Task: estimate the GGA-PBEsol result for a 2D sheet of Hf$_{2}$ZrSe$_{4}$S$_{2}$.
Answer: mean in-plane Young's modulus of the sheet 70.60 N/m

Task: estimate the MACE-MPA-0 (machine-learned potential) result for a 2D sheet of Al$_{2}$TeSe.
Answer: mean in-plane Young's modulus of the sheet 47.71 N/m

Q: What does GFN1-xTB (tight binding) give for a sheet of Si3GeC4?
A: The mean in-plane Young's modulus of the sheet is 121.6 N/m.

Task: estimate the r2SCAN+rVV10 result for a 2D sheet of MoS$_{2}$ (moly disulfide).
Answer: mean in-plane Young's modulus of the sheet 134.8 N/m

Q: What does GGA-PBE give for a 2D sheet of BiSbI$_{6}$?
A: The mean in-plane Young's modulus of the sheet is 10.02 N/m.

Task: estimate the SevenNet-l3i5 (machine-learned potential) result for a 2D sheet of NbS$_{2}$ (niobium(IV) sulfide).
Answer: mean in-plane Young's modulus of the sheet 71.98 N/m

Q: What does GGA-PBEsol give for a 2D sheet of Si$_{7}$C?
A: The mean in-plane Young's modulus of the sheet is 84.14 N/m.

Task: estimate the PBE+D3 result for a sheet of BN.
Answer: mean in-plane Young's modulus of the sheet 275.3 N/m

Q: What does MACE-MPA-0 (machine-learned potential) give for a 2D sheet of Pb$_{3}$I$_{5}$Cl?
A: The mean in-plane Young's modulus of the sheet is 14.81 N/m.

Q: What does SevenNet-0 (machine-learned potential) give for a sheet of SnC?
A: The mean in-plane Young's modulus of the sheet is 75.84 N/m.

Q: What does GGA-PBEsol give for a sheet of BP?
A: The mean in-plane Young's modulus of the sheet is 136.4 N/m.

Task: estimate the PBE+D3 result for a 2D sheet of AlN (aluminium nitride).
Answer: mean in-plane Young's modulus of the sheet 116.6 N/m

Task: estimate the PET-OMat-S (machine-learned potential) result for a 2D sheet of In$_{5}$GaSe$_{3}$Te$_{2}$S.
Answer: mean in-plane Young's modulus of the sheet 45.38 N/m

Q: What does GGA-PBEsol give for a 2D sheet of In$_{2}$Ga$_{2}$Te$_{3}$Se?
A: The mean in-plane Young's modulus of the sheet is 51.57 N/m and the energy of mixing from InGaSe2 and InGaTe2 as such sheets is -3.112 meV/atom.

Q: What does GGA-PBE give for a 2D sheet of Si (elemental silicon)?
A: The mean in-plane Young's modulus of the sheet is 70.31 N/m.

Q: What does GGA-PBE give for a 2D sheet of In$_{4}$Te$_{2}$SeS?
A: The mean in-plane Young's modulus of the sheet is 42.54 N/m.

Task: estimate the GGA-PBEsol result for a 2D sheet of SnPtTeSSe$_{2}$.
Answer: mean in-plane Young's modulus of the sheet 63.40 N/m

Q: What does GGA-PBEsol give for a 2D sheet of Al$_{3}$GaTeSeS$_{2}$?
A: The mean in-plane Young's modulus of the sheet is 70.63 N/m and the energy of mixing from Ga4TeSeS2 and Al4TeSeS2 as such sheets is -26.48 meV/atom.

Q: What does PET-MAD-S 1.6+D3(BJ) (machine-learned potential) give for a 2D sheet of SnSiS$_{2}$Se$_{2}$?
A: The mean in-plane Young's modulus of the sheet is 72.16 N/m.

Q: What does PET-OMAD-S+D3(BJ) (machine-learned potential) give for a 2D sheet of AlBP$_{2}$?
A: The mean in-plane Young's modulus of the sheet is 79.79 N/m.

Q: What does Stillinger-Weber (force field) give for a 2D sheet of W$_{3}$Te$_{2}$Se$_{4}$?
A: The mean in-plane Young's modulus of the sheet is 109.7 N/m.

Q: What does CHGNet 0.3.0 (machine-learned potential) give for a 2D sheet of Hf$_{2}$Te$_{3}$Se?
A: The mean in-plane Young's modulus of the sheet is 15.29 N/m.

Q: What does LDA give for a 2D sheet of GeSSe?
A: The mean in-plane Young's modulus of the sheet is 45.96 N/m.

Task: estimate the PET-OMAD-S+D3(BJ) (machine-learned potential) result for a 2D sheet of AlP (aluminum monophosphide).
Answer: mean in-plane Young's modulus of the sheet 55.90 N/m

Task: estimate the PET-MAD-S 1.6 (machine-learned potential) result for a 2D sheet of PbSnS$_{2}$.
Answer: mean in-plane Young's modulus of the sheet 45.45 N/m

Task: estimate the GGA-PBEsol result for a 2D sheet of Hf$_{3}$Se$_{5}$S.
Answer: mean in-plane Young's modulus of the sheet 71.89 N/m

Task: estimate the Stillinger-Weber (force field) result for a sheet of WSe2.
Answer: mean in-plane Young's modulus of the sheet 125.8 N/m

Q: What does PET-OMat-S+D3(BJ) (machine-learned potential) give for a 2D sheet of CdAsO$_{3}$?
A: The mean in-plane Young's modulus of the sheet is 43.61 N/m.

Task: estimate the LDA result for a 2D sheet of SnSeS.
Answer: mean in-plane Young's modulus of the sheet 67.49 N/m

Task: estimate the MACE-MPA-0 (machine-learned potential) result for a sheet of PbICl.
Answer: mean in-plane Young's modulus of the sheet 15.15 N/m

Task: estimate the GGA-PBE result for a 2D sheet of InGa$_{2}$Al$_{3}$Te$_{6}$.
Answer: mean in-plane Young's modulus of the sheet 51.61 N/m

Task: estimate the GFN1-xTB (tight binding) result for a sheet of B4P3N.
Answer: mean in-plane Young's modulus of the sheet 143.1 N/m